DFT results

Q: What does PBEsol on HSE06 geometries give for Mn on Si's site in 4H-SiC (P63mc) (4H polytype, charge -1, spin 2, on the quasi-cubic site of Si, about Cs symmetry, nucleus: C with 3 Si at 1.83 to 1.87 Å and 1 Mn at 2.01 Å, 2.01 Å from the atom with the most spin)?
A: The isotropic ¹³C hyperfine coupling a is -7.37 MHz, the axial ¹³C hyperfine coupling b (A∥ = a + 2b) is -1.11 MHz and the net spin on the atom (in its Voronoi cell) is 0.024 electrons.